Simulation summary

Task: estimate the PET-OMAD-S (machine-learned potential) result for Ta3V3GaGe in R3.
Answer: formation energy -0.2 eV per atom

Task: estimate the PBE result for BaSrZr<sub>2</sub>O<sub>6</sub> in Amm2.
Answer: formation energy -3.3 eV per atom

Q: What does PBEsol give for CsCl-type LiAg?
A: The formation energy is -0.2 eV per atom.

Task: estimate the PET-OMat-S (machine-learned potential) result for V<sub>2</sub>ZrSnH<sub>2</sub> in Pmm2 (remark: doubtful).
Answer: formation energy -0.1 eV per atom